Compound, Symmetry, System, Functional, Remark, Result
Ga-Zn-O in the amorphous phase (Ga:Zn at. ratio 5:1), -, "O atom (bonded to 2 Ga; 2.38 Å from the defect) at interstitial H (charge -1; as a hydroxyl; nearest metals Zn at 2.5 Å, Ga at 2.5 Å, Zn at 2.6 Å, Ga at 2.8 Å and Ga at 3.0 Å)", r²SCAN, "not checked against measurements; a learned potential made the glass; metals trap two of the electrons; without the cell's charged background, about 0.2 eV higher per unit of positive charge; with the core hole its sign may differ", "O 1s binding energy shift in the initial-state approximation, relative to the O mean in the pristine film -1.02 eV; defect-induced initial-state shift in the O 1s binding energy of the same atom 0.06 eV"
ditantalum carbide, "P-3m1, #164", "B interstitial (B_i), B2H6/H2 atmosphere at 1 bar per gas, in the absence of compound formation", PBEsol on rescaled r²SCAN geometries, "not checked against measurements; beyond the dilute limit, so only a formal value", log10 of the equilibrium concentration of dissolved B in atoms per host atom at 100 °C 7.4; log10 of the equilibrium concentration of dissolved B in atoms per host atom at 400 °C 6.2; log10 of the equilibrium concentration of dissolved B in atoms per host atom at 800 °C 5.8
hafnium zirconate, "Pc, #7", "complex of a substitutional N impurity at the O site and a substitutional Ga impurity at the Hf site (N_O–Ga_Hf), polar orthorhombic phase, Hf and Zr in alternate (001) planes, charge +3, spin 1/2, on the O site with 1 Hf and 2 Zr at a mean 2.11 Å, about C1 symmetry, nucleus: O with 2 Zr at 2.05 to 2.17 Å and 1 Hf at 2.12 Å, 3.92 Å from the atom with the most spin", DD-PBE0 on HSE06 geometries, -, Fermi contact hyperfine coupling a_iso of ¹⁷O -1.75 MHz; anisotropic part b of the ¹⁷O hyperfine interaction (A∥ = a_iso + 2b) -1.02 MHz; eQV_zz/h at the ¹⁷O nucleus 2.09 MHz; ∫(ρ↑ − ρ↓) dV over the atom's Voronoi cell 0.005 electrons
freestanding (101)-oriented rutile TiO2 (P42/mnm) film 6 cation layers thick, -, "2×1, N-substituted faces, 1 × (2 N in place of 3 O) on each side per 50 Å² cell", r²SCAN+rVV10, not checked against measurements, ⟨d_bond⟩ in cation layer 1 from the surface (both faces averaged) 1.880 Å; ⟨d_bond⟩ in cation layer 2 from the surface (both faces averaged) 1.931 Å; ⟨d_bond⟩ in cation layer 3 from the surface (both faces averaged) 1.940 Å